Calculated properties

According to r2SCAN ΔSCF on r2SCAN+rVV10 geometries, a surface Ru atom (bonded to H, 6 Al and 4 Ru; 0.1 Å above the adsorbate-free surface's top heavy atom; one of 2 alike) beside intact adsorbed SiMe3(NHSiMe3) on clean RuAl(110) surface (areal coverage of 1.00 per square nanometer) (remark: its lab check passed, but had no case like this; at best metastable, as a reacted form is lower) has a Ru 3d5/2 binding energy shift relative to the substrate peak of -0.06 eV, a Ru 3d5/2 initial-state shift vs. the substrate line of 0.05 eV and a Ru 3d5/2 XPS shift due to final-state effects, measured from the substrate's own peak of -0.11 eV.